Simulation summary

crystal & symmetry & method & remark & result \\
\hline
FeRuScZr & F-43m & r2SCAN & - & lightness (L*) 76; redness (a*) 3; CIE b* 2; CIE 1976 a,b chroma 4 \\
CoLa3Sn3 & C2/m & r2SCAN & - & unscreened plasma frequency 1.11 eV; Fermi-surface rms average of vF 1.96 ×10⁵ m/s; ρ·λ 89.3 ×10⁻¹⁶ Ω m²; lowest plasma frequency ωp 0.93 eV; largest principal value of ωp 1.21 eV; ρλ product along the best axis 68.7 ×10⁻¹⁶ Ω m² \\
Ga2LaMg2Pd2 & R-3m & r2SCAN & - & ΔEf -0.67 eV per atom \\
MgMnO6Sc2 & R-3 & r²SCAN+U & - & μ_Mn 2.61 μ_B \\
IrSb2 & Pnnm & r2SCAN & - & ⟨ε2^inter⟩ (800–2500 nm) 8.4 \\
CaTiRh & P4/nmm & r2SCAN & - & absolute value of eQV_zz/h at the titanium nucleus 16.4 MHz; maximum titanium nuclear quadrupole resonance (NQR) frequency 3.51 MHz; principal component of the electric field gradient at the rhodium site -7.31 ×10²¹ V/m²; Rh quadrupolar asymmetry parameter ηQ 0.00 \\
N12P6TeZn4 & I-43m & r²SCAN shifted to the HSE06 gap & - & zero-frequency electronic refractive index 2.06; ε_inf 4.26; index of refraction at 589 nm 2.11; Abbe coefficient 37; direct-transition absorption onset at α = 1 × 10⁴ cm⁻¹ 5.87 eV; calculated E_onset − Eg 0.07 eV \\
AsCa2HgP & Cmc21 & r2SCAN & - & mean Bader basin volume V_Bader of Ca 14.6 Å3; mean Bader basin volume V_Bader of Hg 25.7 Å3; mean Bader basin volume V_Bader of As 34.4 Å3; mean Bader basin volume V_Bader of P 33.6 Å3 \\
Cl3NdSm & C2/m & HSE06 & 4f levels left out & calculated VBM–CBM gap 1.11 eV \\
KGd(SO4)2 & P-1 & HSE06 & - & calculated minimum vertical gap between the valence and conduction bands 7.42 eV \\
ZnNiOS & P63mc & r2SCAN & - & mean atomic volume 13.7 Å^3/atom \\
As2Ti3 & Pnma & r2SCAN & - & mean atomic volume 16.6 Å^3/atom \\
CaMg5Pd6 & P2/m & r2SCAN & - & ⟨ε2^inter⟩ (800–2500 nm) 27 \\
Eu2H6Os & Fm-3m & r2SCAN & - & mean Bader basin volume V_Bader of Eu 19.5 Å3; mean Bader basin volume V_Bader of Os 18.1 Å3; mean Bader basin volume V_Bader of H 8.1 Å3 \\
Al3AuLa2Pd4 & P-4m2 & r2SCAN & - & resistivity–mean free path product along the worst axis 32.8 ×10⁻¹⁶ Ω m² \\
IrSn5Sr & P4/mmm & r2SCAN & - & mean net atomic charge of Sr from Bader analysis 1.32 e; mean net atomic charge of Ir from Bader analysis -1.25 e; mean net atomic charge of Sn from Bader analysis -0.01 e \\
SbSi2Sr5 & I4/mcm & r2SCAN & - & bulk modulus 36 GPa \\
Zr3Co & Cmcm & r2SCAN & - & density of states at the Fermi level 0.98 per eV per atom \\
Al2Ni5 & Cccm & r2SCAN & - & orbital-resolved DOS at EF for Ni 3d (eV⁻¹ per Ni atom) 0.58; orbital-resolved DOS at EF for Al 3p (eV⁻¹ per Al atom) 0.15 \\
Ga2MgMn2 & P4/mbm & r2SCAN & - & mean Bader basin volume V_Bader of Mg 6.7 Å3; mean Bader basin volume V_Bader of Mn 16.0 Å3; mean Bader basin volume V_Bader of Ga 19.5 Å3 \\
CoKNaO3 & C2/c & r²SCAN+U & - & electron effective mass for density of states calculations 5.1 m0; Nc at room temperature 2.9e+20 per cm³; spacing of the two lowest conduction bands in the spin channel of the CBM 0.75 eV; hole effective mass 5.0 m0; density of states effective mass of holes 9.9 m0; effective density of states for holes at room temperature 7.9e+20 per cm³ \\
La3N6V2 & I4/mmm & r2SCAN & - & mean net atomic charge of La from Bader analysis 1.89 e; mean net atomic charge of V from Bader analysis 1.85 e; mean net atomic charge of N from Bader analysis -1.56 e \\
AuGa3Sr2Zn4 & P-4m2 & r2SCAN & - & mean Bader basin volume V_Bader of Sr 19.1 Å3; mean Bader basin volume V_Bader of Au 26.2 Å3; mean Bader basin volume V_Bader of Zn 18.5 Å3; mean Bader basin volume V_Bader of Ga 22.1 Å3 \\
Cl4HfI2Tl2 & C2/m & r²SCAN+rVV10 shifted to the HSE06 gap & - & direct-transition absorption onset at α = 1 × 10⁴ cm⁻¹ 3.88 eV; calculated E_onset − Eg 0.14 eV; direct-transition absorption onset at α = 10 × 10⁴ cm⁻¹ 3.99 eV; coefficient of direct absorption for 589 nm light 0.00 per μm; ideal PCE at 0.5 μm absorber thickness (direct transitions only) 0.1 % \\
Rb2KTiOF5 & I4mm & r2SCAN & - & energy above the convex hull 0.0 meV/atom; cohesive energy per atom 4.71 eV per atom; mass per unit volume 3.50 g/cm^3 \\
Pd9TeZr2 & P4/mmm & r2SCAN & - & ε′(633 nm) 18; optical dielectric constant (imaginary part, 633 nm) 30 \\
Ga2P4Sr3 & C2/c & r2SCAN & - & hole effective mass at 3° from the c axis 0.22 m0; hole effective mass along b 0.86 m0; hole effective mass at 3° from the normal to the bc plane 0.91 m0 \\
O6P2Pd & Pmna & GW (G₀W₀@r²SCAN) & - & calculated VBM–CBM gap 5.01 eV \\
Bi2O5S & P1 & r2SCAN & - & hole effective mass at 36° from the c axis 0.54 m0; hole effective mass at 44° from the normal to the bc plane 1.4 m0; hole mass 22° off the (010) normal 2.8 m0 \\
Ni2Si2Sm & I4/mmm & r2SCAN & - & interband ε2 at 3 eV 9.8; interband ε2 at 5 eV 8.1 \\
CFeNa3O7Si & P21/m & r²SCAN+U & - & mean net atomic charge of Na from Bader analysis 0.89 e; mean net atomic charge of Fe from Bader analysis 1.96 e; mean net atomic charge of Si from Bader analysis 3.31 e; mean net atomic charge of C from Bader analysis 2.34 e; mean net atomic charge of O from Bader analysis -1.47 e \\
Au5Pd4 & Immm & r2SCAN & - & number of electrons in occupied 4d states per Pd atom 9.4; occupied Pd 4d band center relative to the Fermi level -2.02 eV; number of electrons in occupied 5d states per Au atom 9.7; occupied Au 5d band center relative to the Fermi level -3.99 eV \\